Simulation summary

With DFT-HSE06, we obtain for intermetallic HfFe₄Zr (space group #216) (+2% uniaxial strain along [001]) a theoretical band gap of 0.00 eV.
With SOGGA, we obtain for titanium tungsten nitride (Ti₂W₂N₃) (space group #139) a theoretical band gap of 0.00 eV.
With MACE-MPA-0 (machine-learned potential), we obtain for iridium chromium bismuth oxide (IrCr₂BiO₈) (space group #65) a Voigt–Reuss–Hill shear modulus of 88.00 GPa, an E_VRH of 227.8 GPa, a νH of 0.294, an aggregate compressional wave velocity VP of 6.327 km s⁻¹, a transverse elastic wave velocity in the polycrystal of 3.416 km s⁻¹ and a Debye temperature (elastic) of 501.2 K.
With DFT-PBEsol, we obtain for Hf₃TaSiGe (space group #39) an enthalpy of formation of -0.69 eV per atom.
With HSE06+D3, we obtain for C₂₆H₁₀F₂N₄S₂ (space group #2) (at 3 GPa) a theoretical band gap of 0.90 eV.
With DFT-PBEsol, we obtain for Mo2C (space group Pnma) an enthalpy of formation of -0.19 eV per atom. Experimentally, Mo2C (hexagonal, P63/mmc) has a formation enthalpy of -11 kcal/mol.
Calculations on Au₂TeBr₆ (space group #148) with TM yield an electron band mass of 0.44 m_0.
With MACE-MPA-0 (machine-learned potential), we obtain for intermetallic MgPd₄Ag₄ (space group #139) (-3% biaxial strain in the (110) plane) a strain energy of 11.60 meV atom⁻¹ and an average in-plane stress (tensile positive) of -4.053 GPa.